First-principles data

At the r²SCAN+rVV10 level, the etch step (*Ge)2(*GeH)Ge(SH) + HF(g) + H2O(g) → (*Ge)(*GeH)GeF(SH) + *GeH + H2O(g) (HF breaking the Ge-Ge back bond, with H2O as the proton's relay) on Ge(100)-(2×1), with one SH and one H on each dimer, and every SH on the same side of the row (at a site where one Ge atom starts bonded to S at 2.26, Ge at 2.45, Ge at 2.46, Ge at 2.50 Å, 1.28 nm² cell) shows a ZPE correction to E_a (from the adsorbed state) of -0.14 eV, a ZPE(TS) − ZPE(separated reactants) of 0.02 eV, a zero-point correction to the joint adsorption energy of both molecules before they react of 0.16 eV and a zero-point energy correction to the reaction energy, from separated reactants to separated products of 0.00 eV. At the r²SCAN+rVV10 level, the etch step (*O)SiF3 + CF3(g) → *O• + SiF3(CF3)(g) (CF3• breaking the last Si-O back bond, from the Si side; once the site has reacted with 2 HF) on α-cristobalite SiO2(101) with 4.9 F per nm² (1.63 nm² cell) shows a barrier ZPE correction (referenced to the adsorbed initial state) of -0.06 eV, a ZPE correction to E_TS (referenced to the separated reactants) of -0.03 eV, a vibrational zero-point correction to ΔE_ads of the unreacted molecule of 0.02 eV and a zero-point energy correction to the reaction energy from separated reactants to separated products of -0.03 eV.